Ag$_{5}$Ba$_{2}$BiS$_{6}$ [C2/m] was studied in r²SCAN, where its volume equals 24 Å³ per atom.